First-principles data

pristine amorphous HfO2, reaction Mo(CO)6 → Mo(CO)5* + CO, 10 Pa gas pressure, 1.19 nm² cell | transition-state theory on ωB97M-V//r2SCAN+rVV10 (remark: r2SCAN+rVV10 missed its lab check on sticking probabilities; one patch of a glass that a learned potential made) | log10 of the net rate per site in s⁻¹, ignoring competing reactions (150 °C) 0.4 | log10 of the net rate per site in s⁻¹, ignoring competing reactions (250 °C) 0.3 | log10 of the net rate per site in s⁻¹, ignoring competing reactions (350 °C) 0.1 | log10 of the net rate per site in s⁻¹, ignoring competing reactions (450 °C) 0.0